Calculated properties

Within AM05, Hg₂STe(112̄0) surface (R3m, no. 160) (6.6 Å thick film) is found to have an ionization potential of 5.06 eV.
wurtzite boron nitride(101̄0) surface (4.4 Å thick film) was studied in LDA, where its electron affinity equals 1.58 eV. Measurements on BN (cubic, F-43m) find an electron affinity of -0.3 eV.
Within vdW-DF-cx, a two-dimensional structure of WMoTe₂Se₂ is found to have an electron affinity of 3.70 eV.
Within WC, CdZn₃O₄(010) surface (Cm, no. 8) (8.3 Å thick film) (remark: doubtful: it includes the strain energy of another functional's geometry) is found to have a surface energy of 0.88 J/m².
InGaSe₂ (P6₃mc, no. 186) was studied in PET-MAD-S 1.6+D3(BJ) (machine-learned potential), where its lowest optical phonon at the zone centre (negative if imaginary) equals 17.99 cm⁻¹.
A neutral Sc vacancy (site 1 of 4) in Sc7AlN8 (C2/m) (32-atom cell, from the pure elements) was studied in r2SCAN (remark: doubtful: it includes the strain energy of another functional's geometry), where its defect formation energy equals 10.19 eV.
Within vdW-DF-cx, Ti₂GeSi₃(100) surface (C2, no. 5) (8.4 Å thick film) is found to have a calculated band gap of 0.00 eV.
Within PBEsol, a (111)-oriented film of chromium (Cr) (about 11 Å thick, with cobalt in place of the outermost chromium) is found to have a density of states within about 0.2 eV of the Fermi level of 0.862 states/eV per atom, a spin polarisation near the Fermi level of -3.38 % and a largest spin moment on one atom of 1.230 μB.
Within HSE06, a two-dimensional structure of SnGeSSe₃ (Pm, no. 6) (number of layers: 1) is found to have a calculated smallest direct gap of 1.121 eV.
Cu3TaTe2Se2 (Cmm2) was studied in PBEsol, where its energy of mixing from Cu3TaTe4 and Cu3TaSe4 in the P-43m structure equals 1.277 meV/atom.
sodium chloride (NaCl) (I4/mmm, no. 139) was studied in LDA, where its calculated band gap equals 4.59 eV. As measured, NaCl (NaCl type, Fm-3m) has a band gap of 8.5 eV.
Within MACE-MPA-0 (machine-learned potential), a neutral missing tungsten atom in NbWS₂Se₂ (P6̄m2, no. 187) (24-atom host supercell, chemical potentials taken from the elemental phases) (remark: doubtful: it includes the strain energy of another functional's geometry) is found to have a defect formation energy of 3.97 eV.
Within PBE+D3(BJ), In substituting for Mg in MgZnCl4 (C2/m) (under +1.6% of biaxial strain in the (100) plane ({0001} on the underlying hexagonal axes), 1 in 6) is found to have a net spin moment of the cell of 1 μB and a largest spin moment on one atom of 0.311 μB.
Within LDA, the (110) surface of MgCuSn (F-43m) (8.7 Å film) (remark: doubtful) is found to have a density of states within about 0.2 eV of the Fermi level of 0.553 states/eV per atom.
Within PBE, a neutral O vacancy (site 4 of 4) in SnHf2SiO8 (Imm2) (24-atom cell, from the pure elements) (remark: doubtful: it includes the strain energy of another functional's geometry) is found to have a defect formation energy of 3.85 eV.
Within HSE06, In₂Al₆As₅N₃ (Pm, no. 6) (remark: doubtful: the step to a band edge, which was taken from another method's bands, may not hold here) is found to have a calculated band gap of 0.00 eV.
A two-dimensional structure of Hf₂ZrS₆ (C2/m, no. 12) (2-layer stack) was studied in LDA, where its calculated smallest direct gap equals 1.035 eV.
Mg₃CdO₄ (Pm3̄m, no. 221) was studied in revTPSS, where its energy of formation equals -2.23 eV per atom.
Within HSE06@PBE, a neutral tin-on-silicon antisite defect (site 4 of 4) in SnSi₄Ge₅ (Cm, no. 8) (30-atom simulation cell) is found to have a calculated widest gap near the Fermi level of 1.177 eV and a calculated gap between filled and empty levels of 1.177 eV.
Within PET-OMat-S (machine-learned potential), Sb substituting for Ge in GeSi7 (R3) (1 in 4) is found to have a substitution energy of 0.43 eV.
A two-dimensional structure of WMoSe₄ (C2/m, no. 12) (number of layers: 1) was studied in vdW-DF-C09, where its electron affinity equals 4.05 eV.
The (11-20) surface of AgInGe2O6 (R-3) (5.2 Å film) was studied in HSE06@PBE, where its calculated band gap equals 2.49 eV.
A (100) slab of hafnium silicon selenide (HfSiSe) (P4/nmm, no. 129) (7.1 Å thick film) was studied in PBE, where its surface energy equals 1.60 J/m².
A neutral In vacancy (next to 4 P) in In3Al2P4Sb (P1) (30-atom cell) was studied in PBEsol, where its calculated widest gap near the Fermi level equals 0.523 eV and its calculated gap between filled and empty levels equals 0.000 eV.